Computed values

Ca2AgIn (Fm-3m), Au substituting for Ag, 1 in 8; r2SCAN; density of states within about 0.4 eV of the Fermi level: 0.589 states/eV per atom
titanium(IV) selenide (R-3m), 2D sheet, 2 layers; LDA (VWN); density of states within about 0.2 eV of the Fermi level: 0.305 states/eV per atom
W2Cr2CN3 (P-6m2), Mo substituting for W, 12.5% Mo; PBEsol; density of states within about 0.4 eV of the Fermi level: 0.546 states/eV per atom
VPd2Cu (Fmmm), Mn substituting for V, 1 in 8; BEEF-vdW; density of states within about 0.4 eV of the Fermi level: 0.778 states/eV per atom; spin polarisation near the Fermi level: -3.80 %; net spin moment of the cell: 2.556 μB; largest spin moment on one atom: 3.887 μB
HfZrCN (I-4m2), (100) surface, 11.5 Å film; r²SCAN+SOC (remark: doubtful: it includes the strain energy of another functional's geometry); surface energy: 1.65 J/m²
MgCd3Se3Te(11-20) (P3m1), 4.4 Å film; HSE06; theoretical band gap: 3.18 eV
RbIO2F2 (Pca21), (100) surface, 8.4 Å film; HSE06; electron affinity: 1.54 eV
Zn6S5Te (R3); HSE12s; theoretical widest gap near the Fermi level: 2.988 eV; theoretical gap between filled and empty levels: 2.988 eV
ScZr4In5 (P4/mmm); LDA; density of states within about 0.2 eV of the Fermi level: 0.783 states/eV per atom
2H-stannic sulfide (P-3m1), Li atom occupying a Sn lattice site, 1 in 9; TPSSh (remark: doubtful: the moment doesn't fit the electron count, so bands are partly filled on this k-mesh); theoretical widest gap near the Fermi level: 1.260 eV; theoretical gap between filled and empty levels: 0.000 eV; net spin moment of the cell: 0.750 μB; largest spin moment on one atom: 0.041 μB [measured: undoped SnS2 (2H, P-3m1): band gap = 2.2 eV (indirect)]
C15 TaCo2, Cr atom occupying a Ta lattice site, 1 in 8; HSE06; density of states within about 0.4 eV of the Fermi level: 0.485 states/eV per atom; spin polarisation near the Fermi level: 5.20 %; net spin moment of the cell: 38.77 μB; largest spin moment on one atom: 3.636 μB
HfTiNi4 (F-43m), Co substituting for Ni, 1 in 16; PBEsol; density of states within about 0.4 eV of the Fermi level: 1.099 states/eV per atom
Ba2In5Al2Ga (P-4m2); WC (remark: doubtful: it includes the strain energy of another functional's geometry); energy of mixing from Ba2In5Al3 and Ba2In5Ga3 in the P-4m2 structure: -4.160 meV/atom
VSnS2Se2 (P-3m1), In atom occupying a Sn lattice site, 1 in 4; r²SCAN+D3(BJ); density of states within about 0.4 eV of the Fermi level: 0.473 states/eV per atom; spin polarisation near the Fermi level: 52.93 %; net spin moment of the cell: 3.611 μB; largest spin moment on one atom: 1.332 μB
La3RuIn (P63/mmc); PBEsol; bulk modulus: 46 GPa
YRh2Bi2 (Pmmn); PBEsol; density of states within about 0.2 eV of the Fermi level: 0.593 states/eV per atom
Rb2PdSSe(100) (Imm2), 3.7 Å film; PBEsol; electron affinity: 3.34 eV
Zr4GaAl (P4/mcc), neutral missing Ga atom, 24-atom cell, from the pure elements; HSE06 (remark: doubtful: it includes the strain energy of another functional's geometry); defect formation energy: 2.70 eV
MgSnO2 (Pmm2); r²SCAN+rVV10; lattice constant a: 3.757 Å; lattice constant b: 11.41 Å; lattice constant c: 4.663 Å
IrRh2Co2Ni3 (Fmmm); BEEF-vdW (remark: doubtful: it includes the strain energy of another functional's geometry); energy of mixing from IrRh2Ni5 and IrRh2Co5 in the I4/mmm structure: -8.085 meV/atom
Sc6Ge2PS3 (P-1), Se atom occupying a S lattice site (site 1 of 2), 1 in 9; HSE06; density of states within about 0.4 eV of the Fermi level: 0.181 states/eV per atom
SrPtGe(001) (P213), 6.6 Å film; r2SCAN; mean distance to the nearest neighbour: 2.593 Å; distance between the film's outermost nuclei: 4.869 Å; shortest distance between two atoms: 2.378 Å
MnFe2Ni(11-20) (P3m1), 6.1 Å film; r2SCAN (remark: doubtful: the cells may differ in a second way, such as a distortion that only some of them made, so their differences needn't come from the stated change); surface energy: 1.78 J/m²
titanium orthosilicate(100) (P-421m), 4.4 Å film; TM (remark: doubtful: it includes the strain energy of another functional's geometry); surface energy: 1.03 J/m²